Calculated properties

DFT (r2SCAN) run on Hf2NbC3 (P-3m1), (10-12) surface finished: vacuum work function = 3.62 eV
DFT (r2SCAN) run on Nb3AlN (Cmcm), (130)-oriented surface finished: vacuum work function = 4.21 eV
DFT (r2SCAN) run on Ti3IrO (Cmcm), (130)-oriented surface finished: vacuum work function = 4.05 eV
DFT (r2SCAN) run on TiVIr2 (Cmcm), (201)-oriented surface finished: vacuum work function = 3.92 eV
DFT (r2SCAN) run on Zr6O (P-31m), (11-21)-oriented surface finished: vacuum work function = 3.76 eV
DFT (r2SCAN) run on BaAgIn4 (Cmcm), (100)-oriented surface finished: vacuum work function = 3.60 eV
DFT (r2SCAN) run on Fe4Ni (R-3m), (10-10) surface finished: vacuum work function = 4.18 eV
DFT (r2SCAN) run on Pd5Si (C2/m), (023)-oriented surface finished: vacuum work function = 4.95 eV
DFT (r2SCAN) run on Tb2NiRh2 (Cmce), (130)-oriented surface, spin-restricted finished: vacuum work function = 3.44 eV
DFT (r2SCAN) run on Er3Zn7Ga4 (C2/m), (51-2)-oriented surface finished: vacuum work function = 4.17 eV
DFT (r2SCAN) run on B2 ScCo, (110)-oriented surface, spin-restricted finished: vacuum work function = 3.92 eV
r2SCAN+rVV10 run on Pd7Ag2 (P-31m), (0001)-oriented surface finished: vacuum work function = 5.36 eV
DFT-PBEsol run on Tb2Ir2Hg (C2/c), (001)-oriented surface finished: vacuum work function = 3.35 eV
DFT (r2SCAN) run on InTi3N2 (P63/mmc), (10-10)-oriented surface finished: vacuum work function = 3.55 eV
DFT (r2SCAN) run on YNbN2 (P63/mmc), (0001)-oriented surface finished: vacuum work function = 3.45 eV
r2SCAN+rVV10 run on Ba4InO (Cmcm), (010)-oriented surface finished: vacuum work function = 2.30 eV
DFT (r2SCAN) run on Hf2Se3 (Cc), (010)-oriented surface finished: vacuum work function = 4.30 eV
DFT (r2SCAN) run on Ti2ZnC MAX phase, (10-10)-oriented surface finished: vacuum work function = 3.42 eV
DFT (r2SCAN) run on ErFe2Si2 (I4/mmm), (105)-oriented surface finished: vacuum work function = 3.63 eV
DFT (r2SCAN) run on orthorhombic perovskite lanthanum manganese oxide, (210)-oriented surface finished: vacuum work function = 3.86 eV
r2SCAN+rVV10 run on alpha-moly disilicide (I4/mmm), (001)-oriented surface finished: vacuum work function = 4.63 eV [experimental value: MoSi2 (I4/mmm): work function 4.73 eV]
DFT (r2SCAN) run on Ti3Sn (Cmcm), (001) surface finished: vacuum work function = 4.19 eV
DFT (r2SCAN) run on Ti2WSi2 (P4/mbm), (211) surface finished: vacuum work function = 4.36 eV
DFT (r2SCAN) run on ReGe2 (Pnma), (102)-oriented surface finished: vacuum work function = 4.70 eV
DFT (r2SCAN) run on Hf3TiN (C2/m), (20-1)-oriented surface finished: vacuum work function = 4.18 eV
DFT (r2SCAN) run on ScMo (P4/nmm), (001)-oriented surface finished: vacuum work function = 2.91 eV
DFT (r2SCAN) run on Nb5S8 (P312), (0001)-oriented surface finished: vacuum work function = 6.14 eV
DFT (r2SCAN) run on YPd2Ge (Pnma), (211) surface finished: vacuum work function = 4.03 eV
r2SCAN+rVV10 run on Zr3Ti2Ga3 (P63/mcm), (10-11)-oriented surface finished: vacuum work function = 3.66 eV
DFT (r2SCAN) run on Ta3AlN (Cmcm), (130)-oriented surface finished: vacuum work function = 4.22 eV
r2SCAN+rVV10 run on Y2Se (Cmcm), (130)-oriented surface finished: vacuum work function = 3.22 eV
DFT (r2SCAN) run on HfTiB4 (P6/mmm), (10-12)-oriented surface finished: vacuum work function = 4.36 eV